Task: estimate the r2SCAN result for NiAlSi [P42/mmc].
Answer: net magnetic moment μ 0.00 μB per atom

Task: estimate the r2SCAN+U result for lithium niobate-type magnesium titanium trioxide.
Answer: net magnetic moment μ 0.00 μB per atom

Task: estimate the HSE06+D3 result for Se2O5 [P21/c].
Answer: net magnetic moment μ 0.00 μB per atom

Q: What does r2SCAN+U give for TlPb3Cu2GaSiO8 [P-1]?
A: The net magnetic moment μ is 0.00 μB per atom.

Q: What does r2SCAN+rVV10 give for Na2Cu3Se3 [Cmcm]?
A: The net magnetic moment μ is 0.00 μB per atom.

Q: What does r2SCAN give for hexagonal WOs [P-6m2, hexagonal]?
A: The net magnetic moment μ is 0.00 μB per atom.

Task: estimate the r2SCAN result for Mn3ScO6 [P1].
Answer: net magnetic moment μ 0.20 μB per atom

Task: estimate the r2SCAN+rVV10 result for tetragonal HfZrNbTe2 [I4mm, tetragonal].
Answer: net magnetic moment μ 0.00 μB per atom

Task: estimate the r2SCAN+U result for monoclinic Hg2Ni3TeO8 [P2/c, monoclinic].
Answer: net magnetic moment μ 0.00 μB per atom

Q: What does optB86b-vdW give for orthorhombic NaC4 [Immm, orthorhombic]?
A: The net magnetic moment μ is 0.00 μB per atom.

Q: What does r2SCAN give for alpha-La2WO6?
A: The net magnetic moment μ is 0.00 μB per atom.

Task: estimate the r2SCAN result for rhombohedral sodium azide.
Answer: net magnetic moment μ 0.00 μB per atom